DFT results

1. rubidium potassium tantalum oxide (RbK2TaO8) (I-4, #82): DFT-PBEsol aggregate shear-wave velocity VS 1.892 km s⁻¹, Debye temperature from elastic constants 252.6 K